{"compound": "Sn2BiSb", "space_group": "R-3m", "method": "r2SCAN+rVV10", "mean Bader basin volume (Sn) [Å³]": 26.8, "mean Bader basin volume (Bi) [Å³]": 33.2, "mean Bader basin volume (Sb) [Å³]": 31.7}
{"compound": "Zn2Ga6Al3", "space_group": "No. 166", "method": "DFT-r2SCAN", "mean Bader basin volume (Zn) [Å³]": 15.2, "mean Bader basin volume (Ga) [Å³]": 18.7, "mean Bader basin volume (Al) [Å³]": 13.6}